First-principles data

According to r2SCAN+rVV10, ZrO₂:Mg (3.12 cat%) in the monoclinic P21/c phase with compensating V_O on 1.56% of sites (clamped to the polar phase's (111) plane at +2% biaxial strain, in its own lowest orientation, one quasi-random Zr31MgO63 cell) has a mean atomic charge of Mg from Bader analysis of 1.77 e, a mean atomic charge of Zr from Bader analysis of 2.67 e and a mean atomic charge of O from Bader analysis of -1.34 e.
At the r2SCAN+rVV10 level, a neutral Ge atom on Al's site in unpassivated clean AlN(10-10) surface (1.23 nm² cell) (remark: this method missed its lab check) shows an E_seg(6→surface), negative = favourable of -1.88 eV, an E_seg (layer 6 → layer 2), negative if favorable of -1.00 eV, an E_seg (layer 6 → layer 3), negative if favorable of -0.38 eV and a segregation energy from layer 6 to layer 4, negative if favorable of -0.41 eV.
At the B2GP-PLYP-D3(BJ)//ωB97X-D3(BJ) level, gaseous SiBr3I (name: tribromoiodosilane) (remark: not checked against measurements) shows a vertical first electron affinity of 0.29 eV, an EA (adiabatic) of 1.40 eV and an anion VDE of 2.74 eV.
According to DD-RSH-CAM, the point defect Sn(As) in CuAu-ordered Ga₀.₅Al₀.₅As in #115 (an ordered alloy) (remark: this charge state isn't settled) has a nearest-neighbour distance dNN of Sn (neighbour: Al), charge +1 of 2.58 Å and an off-center distance of the Sn dopant, charge state +1 of 0.15 Å.
At the r2SCAN+rVV10 level, polar orthorhombic (Pca21) HfO₂ ((101) film at -1% biaxial strain) shows a V per cation of 32.72 Å³, an avg. polar displacement of anions vs. ideal fluorite lattice sites of 0.294 Å and a mean biaxial stress (tension positive) of -4.2 GPa.
According to ωB97M-V//r2SCAN+rVV10, the etch step *Ti + *OH + HF(g) + NH3(g) → *Ti-F + H2O(g) + NH3(g) (HF turning OH into H2O, with NH3 as the proton's relay) on anatase TiO₂(001) with 4.7 terminal OH groups per nm², hydroxylated (1.28 nm² cell) (remark: not checked against measurements) has an overall reaction energy, separated reactants to separated products of -0.42 eV and a reaction energy ΔE = E(separated products) − E(separated reactants), best site found of -0.46 eV.
At the PBE0-D3(BJ) level, the gas-phase reaction Hf(SiCl3)Cl3 → HfCl3 + SiCl3 (remark: not checked against measurements) shows a bond dissociation enthalpy at 298 K of 257.3 kJ/mol and a ΔrS(298 K, 1 bar) of 177 J/(mol K).
According to B2GP-PLYP-D3(BJ)//ωB97X-D3(BJ), the electron-induced dipolar dissociation of gaseous WCl₃Br into Br⁻ and WCl₃⁺ (remark: not checked against measurements; a ground state's spin is unsure) has a thermodynamic energy threshold E_thr at 0 K of 8.27 eV.
According to r2SCAN meta-GGA, a Ga atom (bonded to 4 O at 1.79 to 1.86 Å) in amorphous GaZnO_x (Ga/Zn = 1/5) (defect-free, quenched sample 1) (remark: such values missed their lab check; a learned potential made the glass) has a gallium-71 quadrupolar coupling C_Q of -6.8 MHz and a ηQ of 0.51.
According to r2SCAN+rVV10, polar orthorhombic (Pca21) Hf0.5Zr0.5O2 with Sn on 6.25% of the cation sites ((001) film at -2% biaxial strain, one quasi-random Hf15Zr15Sn2O64 cell) has a V per cation of 32.60 Å³, an avg. polar displacement of anions vs. ideal fluorite lattice sites of 0.299 Å and a mean biaxial stress (tension positive) of -10.0 GPa.
According to r2SCAN meta-GGA, tetragonal (P42/nmc) HfO2 with uncompensated vacancies on 1.56% of the O sites (clamped to the polar phase's (001) plane at -2% biaxial strain, in its own lowest orientation, Hf32O63 cell) (remark: not checked against measurements) has a short lattice constant of the pseudocubic cell of 4.929 Å, an intermediate pseudocubic lattice parameter of 5.140 Å and a long-axis lattice parameter of the pseudocubic cell of 5.216 Å.
According to HSE06-D3(BJ)//r2SCAN+rVV10, the etch step (*N)2SiF2 + HF(g) → (*N)SiF3 + *NH (HF breaking the Si-N back bond, with a neighbouring group of the surface as the proton's relay; once the site has reacted with 1 HF; the site also has a dative bond to *NH) on a-Si₃N₄ with 4.3 NH₂/nm² and 4.3 NH/nm² (at the Si that starts bonded to F at 1.64, F at 1.68, N at 1.86, N at 1.96 and N at 1.97 Å, whose 1.86 Å bond breaks, 1.16 nm² cell) (remark: r2SCAN+rVV10 missed its lab check on barriers; its edge-sharing tetrahedra may be unusually reactive; one patch of a glass that a learned potential made; one site of one small amorphous model; other bonds change too; the surface is metastable, as it has a lower form) has a reverse barrier of 4.34 eV.
According to transition-state theory on rev-vdW-DF2//r2SCAN+rVV10, the reaction MoCl5 → MoCl4* + Cl* at a full inhibitor layer of acetic acid (bound by AcOH + OH* → C2H3O2* + H2O; 3.8 per nm²), less one molecule per cell, on disordered RuO₂ layer on Ru(0001), with 3.8 OH per nm² (a model of ruthenium's native oxide) (1.57 nm² cell, gas at 10 Pa) (remark: not checked against measurements; its electronic state is in doubt; one patch of a glass that a learned potential made; the product can fall back, so it assumes a further step that takes 1 s; the reference layer relaxed to a lower form; with estimated vibrations) has a base-10 logarithm of the per-site net rate in s⁻¹ at 250 °C, assuming no competing reactions of -0.7, a base-10 logarithm of the per-site net rate in s⁻¹ at 400 °C, assuming no competing reactions of -3.5 and a base-10 logarithm of the per-site net rate in s⁻¹ at 550 °C, assuming no competing reactions of -5.5.
At the CCSD(T)//ωB97X-D3(BJ) level, the gas-phase dissociative electron attachment e⁻ + ZnMe(GeH3) → Zn(GeH3)⁻ + CH3 (remark: not checked against measurements) shows a thermodynamic energy threshold E_thr at 0 K of 1.56 eV.
According to r2SCAN meta-GGA, shear displacement of 1/6[11-2] across the (111) slip plane in cubic cadmium telluride (CdTe) in #216 (in the glide set, under 3% compressive strain along the plane's normal, counting the work against that constant stress) (remark: not checked against measurements) has a γ_usf with in-plane atomic positions held fixed and relaxation along the plane normal of 582 mJ/m², a fractional slip displacement at the energy maximum, relaxed only along the plane normal of 0.5, an ideal shear strength (atoms relaxed only normal to the slip plane) of 7.29 GPa and a generalized stacking fault energy (GSFE) at the end of the slip path, relaxed only normal to the fault plane of 14.9 mJ/m².
According to ωB97M-V/SMD//B3LYP-D4, the aqueous cleavage of the Ge-O bond of Ge(GeH3)3-OH (a cluster model of germanium) by H2O2 (keeping its O-O bond) (3 further explicit waters, etchant at 1 mol/L, an alternative to the lowest path found, direct path with no adduct) (remark: this method missed its lab check) has an effective activation Gibbs energy at 25 °C (maximum rise above the lowest preceding minimum, reactants included) of 107.0 kJ/mol.